DFT results

[PBEsol+DMFT] tetragonal Zr3RuLi2 (P4/mmm, tetragonal): largest long-lived d-shell local moment in the paramagnetic state = 0.113 μB, largest instantaneous d-shell moment m_inst = 1.483 μB, quasiparticle mass enhancement factor m*/mb = 1.040
[DFT (PBEsol)] (10-10) hexagonal close-packed Ba surface, 11.3 Å film: theoretical bandgap = 0.00 eV; vs experiment: bulk Ba (phase not stated): band gap = 0 eV (metallic, no gap)